Si(100)-(2×1), with one OH and one H on each dimer, and every OH on the same side of the row, C atom (in a molecule with no bond to the surface; bonded to O and 2 C) of intact adsorbed acetone, coverage 0.85 per nm² by r2SCAN ΔSCF on r2SCAN+rVV10 geometries (remark: not checked against measurements; the surface is metastable, as it has a lower form; at best metastable, as a reacted form is lower; less sure, as electrons probably drifted into a level that the hole pulls down; a charge-transfer final state, so the main line may lie higher) -> core-level C 1s binding-energy shift (relative to C bonded to O and 2 C in gaseous acetone) -1.92 eV, final-state (screening) part of the C 1s shift (relative to C bonded to O and 2 C in gaseous acetone) -3.46 eV
hydroxylated α-cristobalite SiO₂(101) (single silanols, 4.9 OH/nm²), C atom (in C5CrO5; bonded to O and Cr; C-O 1.15 Å, C-Cr 1.89 Å; one of 4 alike) of the adsorbed product of the step Cr(CO)6 → Cr(CO)5* + CO, adsorption density 0.61 nm⁻² by r2SCAN ΔSCF on r2SCAN+rVV10 geometries (remark: not checked against measurements; the product may have lower forms; less sure, as electrons probably drifted into a level that the hole pulls down) -> C 1s binding energy shift relative to C bonded to O and Cr in gas-phase Cr(CO)₆ -1.20 eV, core-hole screening contribution to the C 1s binding-energy shift relative to C bonded to O and Cr in gaseous Cr(CO)₆ -0.71 eV